DFT results

Y₆ScGaN₈ (#10)
functional: DFT (LDA)
remark: doubtful: the gap is so narrow that the bands may be inverted
CBM effective mass: 0.18 mₑ

Ni12AlAgCu2 (P-1), +3% biaxial strain in the (010) plane, other dimensions held
functional: MACE-MPA-0 (machine-learned potential)
E_strain: 22.77 meV atom⁻¹
average in-plane normal stress (+ tensile, − compressive): 9.764 GPa

Si₂H₆O₂S (#63)
functional: DFT (LDA)
calculated E_g: 3.28 eV

Nb2CS2 (R-3m), -0.8% uniaxial strain along [11-20]
functional: mBEEF
density of electronic states g(E) within roughly 0.2 eV on either side of the Fermi level: 0.307 states/eV per atom

Sc₂ZnS (#63)
functional: PET-OMat-S (machine-learned potential)
frequency of the lowest Γ-point optical mode (negative values denote imaginary frequencies): 87.15 cm⁻¹

AgYTe₂ (#122)
functional: TM
CBM effective mass: 0.82 mₑ

MgNb3Ir2NiIn2 (Amm2)
functional: DFT (PBEsol)
bulk modulus K: 183 GPa

joséite-B (Bi₄Te₂S)
functional: PET-OMat-S+D3(BJ) (machine-learned potential)
V/N: 31.7 A^3/atom

Mn₂Fe₅Ni (#44)
functional: MEAM (force field)
frequency of the lowest Γ-point optical mode (negative values denote imaginary frequencies): 77.49 cm⁻¹

Hg3ZnS2Se2 (Cmm2)
functional: DFT (r2SCAN)
V/N: 26.0 A^3/atom

Sr₂MgBr₆ (#12)
functional: rev-vdW-DF2
calculated minimum direct band gap: 3.241 eV

Cd₃HgSe₂Te₂ (#38)
functional: DFT (PBEsol)
median ħω of optical transitions: 3.201 eV